{"compound": "half-Heusler NbIrGe", "space_group": "F-43m", "system": "electrons", "method": "r²SCAN+SOC", "remark": "The undoped crystal's own electrons and holes change the coefficient by 10 μV/K or more up to 10¹⁸ per cm³ at 900 K, and the second set's often at heavier doping and lower temperature too. Those values hang on the gap, and on giving electrons and holes the same relaxation time. HSE06 gives these bands a gap of 1.27 eV", "peak thermoelectric power factor per relaxation time at 600 K for a thermopower magnitude of 100 μV/K or more [×10¹⁰ W/(m K² s)]": 19, "peak thermoelectric power factor per relaxation time at 900 K for a thermopower magnitude of 100 μV/K or more [×10¹⁰ W/(m K² s)]": 41}